First-principles data

DFT (LDA) gives Rb2CaMgF6 (Fm-3m) a bulk modulus of 76 GPa.
PET-MAD-S 1.6 (machine-learned potential) gives Cd1 Sn2 Y1 (No. 123) a bulk modulus of 57 GPa.
DFT-PBEsol gives C1 Si7 (No. 38) a wavenumber of the lowest-lying optical phonon at the Brillouin zone centre (negative if imaginary) of 82.96 1/cm.
B3LYP predicts that In1 N3 Sc2 (No. 139) has a theoretical minimum direct band gap of 2.071 eV.
PET-OMat-S (machine-learned potential) gives Nb5 Ti1 (No. 12) a bulk modulus of 155 GPa.
DFT-r2SCAN gives InGaAs2 (Cm) a volume per atom of 25.5 Å³ per atom.
DFT-PBEsol gives Al3AsSb2 (P-4m2) a wavenumber of the lowest-lying optical phonon at the Brillouin zone centre (negative if imaginary) of 47.52 1/cm.
PET-OMat-S (machine-learned potential) gives As2 Nb1 Ni1 Sr1 (No. 119) a modulus of rigidity (Hill average) of 23.34 GPa, a modulus of elasticity (Hill average) of 62.75 GPa, a C11 of 93.86 GPa, a C12 of 68.76 GPa, a C13 of 49.36 GPa and a C33 of 87.00 GPa.
DFT-r2SCAN predicts that Au2 Ca1 In1 (No. 139) has a density of states N(E) averaged over approximately EF ± 0.4 eV of 0.352 states/eV per atom and a highest Gamma-point phonon wavenumber of the calculated cell of 201.9 1/cm.
r²SCAN+SOC predicts that Ba1 Bi1 I1 Sr1 (No. 160) has a theoretical electronic band gap of 0.83 eV.
DFT-r2SCAN gives W2Mo2Ge3Si5 (P4mm) a cell length a of 4.597 Å, a unit cell dimension c of 7.952 Å, a density ρ of 9.071 g/cm^3 and a ⟨dNN⟩ of 2.607 Å.
TM predicts that Ge1 Ir1 Li1 Zr1 (No. 216) has a theoretical electronic band gap of 1.63 eV.